DFT results

CdPb5Se3Te3 (Pmm2, orthorhombic), neutral vacant tellurium site (site 3 of 3), 24-atom simulation cell
functional: DFT (r2SCAN)
mean outward shift of the defect site's first shell of neighbours: -0.104 Å
largest shift of a host atom: 0.446 Å

Ge2HfO8Si (Pm, monoclinic), neutral vacant silicon site, 48-atom simulation cell
functional: DFT (r2SCAN)
mean outward shift of the defect site's first shell of neighbours: 0.261 Å
largest shift of a host atom: 0.430 Å

CaMoSiO5 (C2/c), neutral Ca vacancy, 32-atom cell
functional: DFT (PBEsol)
mean outward shift of the defect site's first shell of neighbours: 0.125 Å
largest shift of a host atom: 0.219 Å

In5LaRu (P4/mmm, tetragonal), neutral antisite indium on the ruthenium sublattice, 28-atom simulation cell
functional: DFT (r2SCAN)
mean outward shift of the defect site's first shell of neighbours: 0.157 Å
largest shift of a host atom: 0.158 Å

CuInO8W2 (P2, monoclinic), neutral vacant tungsten site (site 2 of 2), 24-atom simulation cell
functional: hybrid DFT (HSE06)
mean outward shift of the defect site's first shell of neighbours: 0.235 Å
largest shift of a host atom: 0.501 Å

Ga2HfPd4Sc (P-6m2, hexagonal), neutral vacant gallium site, 32-atom simulation cell
functional: DFT (r2SCAN)
mean outward shift of the defect site's first shell of neighbours: -0.035 Å
largest shift of a host atom: 0.048 Å

SrLaGe4 (I-4m2), neutral Sr-on-La antisite, 30-atom cell
functional: DFT (r2SCAN)
mean outward shift of the defect site's first shell of neighbours: 0.023 Å
largest shift of a host atom: 0.044 Å

ScHf4In5 (P4/mmm), neutral Hf-on-Sc antisite, 40-atom cell
functional: DFT (r2SCAN)
mean outward shift of the defect site's first shell of neighbours: -0.003 Å
largest shift of a host atom: 0.018 Å

InRhZnZr (F-43m, cubic), neutral antisite zinc on the indium sublattice, 32-atom simulation cell
functional: DFT (r2SCAN)
mean outward shift of the defect site's first shell of neighbours: -0.115 Å
largest shift of a host atom: 0.179 Å

MgSn9Y2 (P4/mmm, tetragonal), neutral vacant yttrium site, 24-atom simulation cell
functional: DFT (r2SCAN)
mean outward shift of the defect site's first shell of neighbours: -0.104 Å
largest shift of a host atom: 0.316 Å

As3In6P2Sb (P3m1, trigonal), neutral vacant indium site (site 4 of 6), 36-atom simulation cell
functional: DFT (r2SCAN)
mean outward shift of the defect site's first shell of neighbours: -0.190 Å
largest shift of a host atom: 2.786 Å

Sr2GeO4 (I4/mmm), neutral O vacancy (next to 2 Ge), 35-atom cell
functional: hybrid DFT (HSE06)
mean outward shift of the defect site's first shell of neighbours: -0.107 Å
largest shift of a host atom: 0.283 Å

Al2CaMgZn2 (P-3m1, trigonal), neutral vacant zinc site, 36-atom simulation cell
functional: DFT (r2SCAN)
mean outward shift of the defect site's first shell of neighbours: -0.225 Å
largest shift of a host atom: 0.451 Å

ordered In0.6Ga0.4As0.8Sb0.2 (Cm, monoclinic), neutral vacant arsenic site (site 3 of 4), 30-atom simulation cell
functional: DFT (r2SCAN)
mean outward shift of the defect site's first shell of neighbours: -0.225 Å
largest shift of a host atom: 0.651 Å

Pb7S2Se2Te3 (P-1, triclinic), neutral antisite lead on the selenium sublattice, 28-atom simulation cell
functional: DFT (r2SCAN)
mean outward shift of the defect site's first shell of neighbours: 0.050 Å
largest shift of a host atom: 0.259 Å

BaTiO3 (barium titanate) (C2/m, monoclinic), neutral vacant oxygen site (site 3 of 3), 30-atom simulation cell
functional: DFT (r2SCAN)
mean outward shift of the defect site's first shell of neighbours: 0.592 Å
largest shift of a host atom: 1.198 Å